First-principles data

| formula | system | method | remark | result |
|---|---|---|---|---|
| Pbcn Hf$_{0.5}$Zr$_{0.5}$O$_{2}$ (101) slab in vacuum (12 cation layers) | pristine surface, alternating planes of hafnium and zirconium, indexed using lattice parameters 4.9, 5.7 and 5.2 Å | r²SCAN+rVV10 | not checked against measurements | eff. coordination no., cation layer 7 from the higher-vacuum-level side 5.8; eff. coordination no., cation layer 8 from the higher-vacuum-level side 5.8; eff. coordination no., cation layer 9 from the higher-vacuum-level side 5.8; eff. coordination no., cation layer 10 from the higher-vacuum-level side 5.7; eff. coordination no., cation layer 11 from the higher-vacuum-level side 5.4; eff. coordination no., cation layer 12 from the higher-vacuum-level side 5.1 |
| freestanding HfO$_{2}$ membrane with (011) faces and 8 cation layers, derived from the polar oIII polymorph (Pca2_1) | bulk P ∥ c, 1×2 cell, 1 × [F⁻(ads) on the +P face, substitutional F_O on the −P face] per 74 Å² cell | r²SCAN+rVV10 | not checked against measurements | CN_eff (cation layer 7 from the polarization's positive face) 6.5; CN_eff (cation layer 8 from the polarization's positive face) 5.3 |